Compound; Space group; Method; Remark; Energy of formation [eV per atom]
C3 Co1 N1 P2 Sr3; Pm, No. 6; GGA-PBEsol; -; -0.34
Al1 As1 In2 N2; Imm2, No. 44; GGA-PBEsol; -; -0.25
Be3 Mn4 O12 S1 Si3; P-43n, No. 218; LAK; "not the ground state; doubtful: it includes the strain energy of another functional's geometry"; -2.70
Al4 Ca1 Mg1; F-43m, No. 216; r2SCAN+rVV10; -; -0.17